| crystal | space group | case | functional | lowest zone-center optical phonon frequency (negative if imaginary) [1/cm] |
|---|---|---|---|---|
| D022 TaAl₃ | I4/mmm, tetragonal | -1.5% biaxial strain in (100), no Poisson relaxation | PET-OMat-S (machine-learned potential) | 175.2 |
| CuCo₃Pt₂ | P2/m, monoclinic | - | r2SCAN meta-GGA | 71.50 |